the second transition state in the aqueous cleavage of the Si-Si bond of Si(SiH3)(SnH3)(OH)-SiH3 (a cluster model of SiGeSn) by OH⁻, 3 further explicit waters, etchant at 1 mol/L, associative path; at this point: Si-Si breaks by ωB97M-V/SMD//B3LYP-D4 => Si-Si Wiberg bond order (bond to the leaving group) 0.34, intrinsic atomic orbital charge on the central Si 0.93 e, intrinsic atomic orbital charge on the leaving Si -0.15 e
rearranged form of bare monoclinic HfO2(001), after adsorbing 8.5 HBr per nm², removal of one surface atom as HfBr4(g), 1.05 nm² cell by HSE06//r²SCAN+rVV10 (remark: not checked against measurements; a rebuilt layer, which a real surface needn't reach; an upper bound) => removal energy (at the easiest site found, with any ligands taken from the surface) 0.84 eV
Co at the Σ19 (331) symmetric tilt boundary about the [1-10] axis in fcc Cu, substitutional for Cu in the GB plane, 1.11 nm² per solute by r²SCAN (remark: this method missed its lab check) => segregation energy from a substitutional site in bulk Cu (negative if bound) 0.07 eV
SiH2F2 adsorbed on Si-terminated ZrSi2(021) (axes c < a < b) by detailed balance with unit sticking on rev-vdW-DF2 (remark: this method missed its lab check on binding energies) => log10 of the desorption rate constant in s⁻¹ (200 °C) 12.8, log10 of the desorption rate constant in s⁻¹ (300 °C) 13.2, log10 of the desorption rate constant in s⁻¹ (400 °C) 13.5
bare Co(0001), C atom (in C2H5S; bonded to 3 H and C) of the adsorbed product of the step EtSH → SEt* + H* (EtSH dissociates at a bond to H), coverage 1.19 per nm² by PBEsol ΔSCF on r²SCAN+rVV10 geometries (remark: its lab check passed, but had no case like this; the product may have lower forms; the hole is probably overscreened in this small cell) => core-level C 1s binding energy (from the Fermi level, calibrated to one measured line) 284.76 eV
reaction Mo((CH3)3CN)2(N(CH3)2)2* → Mo(CH3C(CH2)(CH3)N)((CH3)3CN)(N(CH3)2)2* + H* on Mo(110) precovered with 9.1 H per nm², lateral cell area: 1.75 nm² by RPBE//rev-vdW-DF2 => energy of the transition state relative to the gas-phase reactant 1.31 eV, energy of the transition state less that on the clean surface, both relative to the gas 0.80 eV
cubic diamond (C), substitutional O atom, charge -1, spin 1/2, about Cs symmetry, nucleus: O with 2 C at 1.39 Å, part of the defect, 2.03 Å from the atom with the most spin by PBEsol on HSE06 geometries => isotropic ¹⁷O hyperfine coupling a -7.86 MHz, axial ¹⁷O hyperfine coupling b (A∥ = a + 2b) -13.7 MHz, quadrupole coupling eQVzz/h of ¹⁷O -11.7 MHz, net spin on the atom (in its Voronoi cell) 0.092 electrons
clean Ru(0001), tetrakis(dimethylamido)hafnium adsorbed on a full inhibitor layer of butanethiol (bound by BuSH → C4H9S* + ½ H2; 5.7 per nm²), surface cell area 1.57 nm², p = 10 Pa by transition-state theory on r²SCAN+rVV10 (remark: not checked against measurements; with estimated vibrations) => log10 of the equilibrium fractional coverage by the intact molecule, ignoring reactions (250 °C) -10.5
amorphous In-Zn oxide (In:Zn = 1:2), O atom (bonded to 3 In and 1 Zn at 1.99 to 2.17 Å), defect-free, quenched sample 1 by HSE06 on r²SCAN geometries (remark: such values missed their lab check; a learned potential made the glass) => quadrupole coupling C_Q of ¹⁷O 2.26 MHz
the reaction CuCl* → Cu* + Cl* on Al-terminated θ-CuAl2(001) by RPBE//rev-vdW-DF2 (remark: this method puts whole depositions too far uphill; the surface itself rearranges) => reaction energy (each species adsorbed separately) 0.04 eV
amorphous SiO2 surface bearing 4.1 OH groups per nm², reaction O-H* + Ru(EtCp)(dmpd) → O-Ru(EtCp)* + Hdmpd (Ru(EtCp)(dmpd) = (2,4-dimethylpentadienyl)(ethylcyclopentadienyl)ruthenium) at a full inhibitor layer of acetic acid (bound by AcOH + OH* → C2H3O2* + H2O; 3.4 per nm²), less one molecule per cell,, slab cell with a surface area of 1.45 nm² by r²SCAN+rVV10 (remark: one patch of a glass that a learned potential made; the slab has a lower form) => Bader charge of the reacting O atom at the transition state -1.45 e, Bader charge of the reacting H atom at the transition state 0.53 e, Bader charge of the reacting Ru atom at the transition state 0.78 e, Bader charge of the reacting C atom at the transition state -0.17 e
amorphous InGaZnO4 of low density (4.75 g/cm³), O atom (bonded to 1 Ga and 2 Zn at 1.81 to 1.98 Å), defect-free, quenched sample 1 by LAK on r²SCAN geometries (remark: such values missed their lab check; a learned potential made the glass) => quadrupole coupling C_Q of ¹⁷O 4.77 MHz
gas-phase dissociation RhCp(CO)(py) → Rh(CO)(py) + Cp, py: pyridine by PBE0-D3(BJ)//ωB97X-D3(BJ) (remark: not checked against measurements; an electronic state is unsure) => bond dissociation energy at 0 K 2.95 eV
an isolated pair of neutral N and Na atoms, lowest electronic state found, relative to the separate atoms by scalar-relativistic CCSD(T) (remark: not checked against measurements) => interaction energy (0.07 Å apart) 10038.3 eV, interaction energy (0.1 Å apart) 5971.5 eV, interaction energy (0.125 Å apart) 4188.2 eV, interaction energy (0.15 Å apart) 3081.2 eV, interaction energy (0.2 Å apart) 1859.2 eV, interaction energy (0.25 Å apart) 1230.1 eV
Ge dangling bond (backed by two Ge and one O) with P in place of the Ge near the interface of HfO2 on Ge(001), bottom interface Ge(001)/HfO2, no. 2, 0.3 Å on the Ge side by HISS (remark: one site in one model; a metastable level in HSE06; includes a wider rearrangement of the stack; the same calculation in HSE06 missed its lab check) => transition level above valence band of Ge (-1/-2) 0.69 eV
hydrogen loss from adsorbed SiHF3 (SiHF3* → SiF3* + H*) on the Si/Ti-terminated C54-TiSi2(131) slab with bulk axes a < b < c by optB88-vdW//rev-vdW-DF2 (remark: not checked against measurements) => reaction energy (each species adsorbed separately) -0.10 eV